Calculated properties

The (100) surface plane of cubic zirconium nitride was studied in PET-MAD, on structures that it relaxed and DFT didn't (remark: on (100), O next to Zr, H to N and Zr), where its dissociation barrier of adsorbed H2O (MLIP, on MLIP-relaxed structures) equals 0.38 eV and its transition-state energy for H2O dissociation (MLIP energies and geometries) equals -0.28 eV.
The (10-11) surface of V3Mo3Ge2 (R32) was studied in PET-MAD, on structures that it relaxed and DFT didn't (remark: on (10−11), next to V), where its dissociation barrier of adsorbed H2O (MLIP, on MLIP-relaxed structures) equals 0.35 eV and its transition-state energy for H2O dissociation (MLIP energies and geometries) equals -0.48 eV.
Within PET-MAD, on structures that it relaxed and DFT didn't, the (01-15) surface plane of Ta2NbC2 (R-3m) (remark: on (01−15), next to Ta) is found to have a dissociation barrier of adsorbed H2O (MLIP, on MLIP-relaxed structures) of 0.38 eV, a transition-state energy for H2O dissociation (MLIP energies and geometries) of -0.59 eV and a H2O dissociation final-state energy EFS (adjacent fragments, ML potential energies and geometries) of -2.51 eV.